DFT-r2SCAN predicts that InAg₂Sc (space group P6₃/mmc) has an optical dielectric constant (real part, 633 nm) of 2.3 and an imaginary part of the dielectric constant at a wavelength of 633 nm of 18.

r2SCAN+rVV10 predicts that Tl₂CS₃ (space group C2/c) has an energy above hull (E_hull) of 90 meV/atom, an atomisation energy per atom of 3.74 eV atom⁻¹, a mass density of 6.04 g/cm^3 and a formation energy per atom including spin-orbit coupling of -0.085 eV atom⁻¹. In the lab, Tl2CS3 (phase not stated) shows a formation enthalpy of -0.152 eV/atom (298 K).

DFT-r2SCAN predicts that GaAu₂CuSc₄ (space group R-3m) has a mean ε2 over 800–2500 nm (interband only, no Drude term) of 13.

r2SCAN+rVV10 shifted to the HSE06 gap gives Na2SrBiH (space group P4/mmm) a no(589 nm) of 3.54 and a nc(589 nm) of 3.50.